Q: What does HSE06 give for the scandium gold germanide Sc4Au3Ge (space group R-3m, no. 166)?
A: The N(E) within ~0.2 eV of EF is 0.369 states/eV per atom.

Q: What does r2SCAN give for the (1 0 0) face of barium zinc bismuth antimonide BaZnBiSb (space group I4/mmm, no. 139) (9.1 Å film)?
A: The surface energy per unit area is 0.43 J m⁻².

Q: What does B3LYP give for substitutional Pb on the Si site (Pb_Si) (site 4 of 5) in ordered Sn0.0625Si0.4375Ge0.5 (space group Pmm2, no. 25) (1 in 14)?
A: The calculated largest gap near EF is 1.255 eV and the calculated highest occupied to lowest unoccupied eigenvalue gap is 1.255 eV.

Task: estimate the PBEsol result for InGa2P2As (space group Imm2, no. 44).
Answer: V/N 22.6 Å³/atom

Task: estimate the HSE06 result for a neutral Ar interstitial (Ar_i) in potassium gold mercury sulfide KAuHgS2 (space group P-1, no. 2) (30-atom cell).
Answer: calculated largest gap near EF 2.641 eV and calculated highest occupied to lowest unoccupied eigenvalue gap 2.641 eV

Q: What does HISS give for the (1 0 0) face of La3Cu intermetallic (space group Imm2, no. 44) (9.0 Å film) (remark: doubtful: it includes the strain energy of another functional's geometry)?
A: The surface energy per unit area is 0.84 J m⁻².

Task: estimate the r²SCAN+SOC result for the (1 1 0) face of TiPtCuAl intermetallic (space group F-43m, no. 216) (10.8 Å film).
Answer: surface energy per unit area 1.83 J m⁻²

Task: estimate the PET-OMat-S (machine-learned potential) result for ZrV2B2 (space group I4/mmm).
Answer: V/N 11.7 Å³/atom

Task: estimate the r2SCAN result for the (1 1 0) face of ScCoPdAl intermetallic (space group F-43m, no. 216) (8.7 Å film) (remark: doubtful).
Answer: work function φ 3.90 eV

Q: What does HISS give for Tm2Ni2Al intermetallic (space group Immm, no. 71)?
A: The calculated bandgap is 0.00 eV.

Q: What does WC give for the (0 0 1) face of bismuth aluminum oxide BiAlO3 (space group Pcca, no. 54) (14.7 Å film)?
A: The conduction band minimum below the vacuum level is 3.60 eV.

Task: estimate the r2SCAN result for Cs2NaLaBr4Cl2 (space group I4/mmm, no. 139) (remark: doubtful).
Answer: hole effective mass (harmonic mean over directions) 1.546 m₀